At the PET-OMat, by classical dynamics level, trigonal TaU2C3 (P-3m1) (element: C, temperature: 1600, vacancies: 2) (remark: an upper limit) shows a log₁₀ Dtr of C (or upper bound) at 1600 K for a vacancy fraction of 2% on its sublattice (universal-potential MD) of -8.16 cm²/s.

According to PET-MAD, by classical dynamics, tetragonal WTa3C3 (P4/nmm) (element: C, temperature: 1600, vacancies: 2) (remark: an upper limit) has a log₁₀ Dtr of C (or upper bound) at 1600 K for a vacancy fraction of 2% on its sublattice (universal-potential MD) of -8.03 cm²/s.